First-principles data

At the DFT-HSE06 level, pyrochlore Gd2Ti2O7 shows an average volume per atom of 12 Å^3/atom. At the the study of adsorption in HSE06+D4 (starting from r²SCAN's structures) level, the Ni2Ge3O8 (001) surface in C2/m shows a CO adsorption energy (HSE06+D4) of -0.16 eV. At the r²SCAN+rVV10 level, ZrAsSe in C2/m shows a computed VBM–CBM gap of 0.0 eV. According to DFT-r2SCAN, a neutral vacant oxygen site in Mg3V2O8 (magnesium vanadium oxide) in Cmce has a change in net spin moment caused by a single vacancy of 0.00 Bohr magnetons. According to DFT-r2SCAN, a (10-10)-oriented surface of SmPt2Cu3 intermetallic in P6/mmm has a surface energy per unit area of 1.6 J/m2. According to DFT-PBEsol, the 211 MAX phase Zr2AlC (10-10) surface has a work function Φ of 3.5 eV. According to DFT-HSE06, MgVSi2O6 in C2/c has a computed VBM–CBM gap of 3.1 eV. At the r²SCAN+rVV10 level, silicon in an interstitial position in Hg2ZnSe3 (mercury zinc selenide) in Cc shows a volume occupied by a single inserted Si atom of 18.5 Å^3 and a ΔM_tot of the cell on adding one Si atom of 0.00 Bohr magnetons. At the DFT-r2SCAN level, BaZn2As2 in P-3m1 shows a density ρ of 5.76 g/cm3, an E_hull (compound itself excluded from the hull) of 40 meV atom⁻¹ and a cohesive energy per atom of 2.94 eV/atom. According to r²SCAN+rVV10, the (041) surface of Ni2Te4Br in Cmcm has a surface energy per unit area of 0.3 J/m2. At the a hydrogen-like model (on r²SCAN+rVV10's band mass) level, zinc at the antimony position in BiSb7Te12 in C2/m (remark: a hydrogen-like estimate) shows a deepest defect level measured from the nearest band edge of 0.00 eV and an E_A − E_V for Zn of 0.00 eV. At the DFT-r2SCAN level, Ti5Co6Cu in Immm shows a formation energy of -0.3 eV/atom. At the DFT-r2SCAN level, the Cs16ClF15 (321) surface in Fm-3m (remark: perhaps lowered by a distortion) shows a surface energy per unit area of 0.2 J/m2. At the DFT-r2SCAN level, CuCr2O4 in I41/amd shows a net magnetic moment μ of 0.0 μ_B/atom. Experiment gives it a saturation moment per atom of 0.071 μB (tetragonal spinel (c/a < 1), approximate). According to DFT-r2SCAN, CdGaSbTe in Pmn2_1 has a computed VBM–CBM gap of 0.6 eV. At the r²SCAN+rVV10 level, a neutral vacant tellurium site in MgZn2Te3 (magnesium zinc telluride) in Cc shows a change in net spin moment caused by a single vacancy of 0.00 Bohr magnetons. At the DFT-r2SCAN level, BaLa4Ti4O15 in P3c1 shows a K_0 of 152 GPa. At the r²SCAN+rVV10 level, Cd31Be8IrTe40 (cadmium beryllium iridium telluride) in P1 shows an average volume per atom of 31 Å^3/atom. At the r²SCANh level, Cd8Sn4Ge4BiP15 in P1 shows a computed band gap with SOC of 1.09 eV, a density ρ of 4.97 g/cm3 and an E_hull (compound itself excluded from the hull) of 27 meV atom⁻¹. At the DFT-r2SCAN level, interstitial Ag in BaAl2Si2O8 in C2/c shows a single-atom silver binding energy in the host of -3.44 eV, a volume occupied by a single inserted Ag atom of 15.4 Å^3 and a ΔM_tot of the cell on adding one Ag atom of 1 Bohr magnetons. At the DFT-r2SCAN level, a neutral vacant oxygen site in CaHfSi2O7 in C2 (at the O-rich extreme) shows a formation enthalpy of 6.0 eV. At the DFT-HSE06 level, CuMg2AlSe4 in I-4 shows a formation energy of -1.1 eV/atom. According to DFT-r2SCAN, YRhCd2 intermetallic in Cmcm has a modulus of rigidity of 27 GPa and an elastic modulus (E) of 73 GPa. According to r²SCAN+rVV10, TeSe4 in Cc has a formation energy of 0.1 eV/atom. At the DFT-r2SCAN level, BaTe2O6 in Cmcm shows a density ρ of 6.12 g/cm3, an E_hull (compound itself excluded from the hull) of -21 meV atom⁻¹ and a cohesive energy per atom of 4.30 eV/atom. At the r²SCAN+rVV10 level, the Ba8Ag7InTe8F8 (101) surface in I-4m2 shows a surface energy per unit area of 0.5 J/m2. According to DFT-HSE06, Cu4SiP8 in I41/a has a computed VBM–CBM gap of 1.9 eV. According to an optimally tuned hybrid with spin-orbit coupling, InSbSe in Pbam has a computed VBM–CBM gap of 1.1 eV. At the r²SCANh level, Zn8Al15CrO32 in R-3m shows a density ρ of 4.71 g/cm3 and an E_hull (compound itself excluded from the hull) of 1 meV atom⁻¹. According to RPBE, a (101)-oriented surface of ScPtSi (scandium platinum silicide) in Pnma has a DFT-RPBE adsorption energy E_ads of H of -0.40 eV, a DFT-RPBE adsorption energy E_ads of S of -1.89 eV and a ΔE_H* − ΔE_S* (RPBE) of 1.49 eV. At the DFT-PBEsol level, YSn2 intermetallic in Cmcm (face: (0 1 0), rich: Y) shows a surface energy of the most stable (010) termination in the Y-rich limit of 0.87 J/m2 and a WF of the (010) surface with the termination favored at the yttrium-rich chemical potential limit of 2.86 eV. According to DFT-r2SCAN, SrPt2Bi2 intermetallic in P2_1/m has a density ρ of 11.62 g/cm3, a cohesive energy per atom of 4.17 eV/atom and a Fermi-level density of states of 0.41 per eV per atom.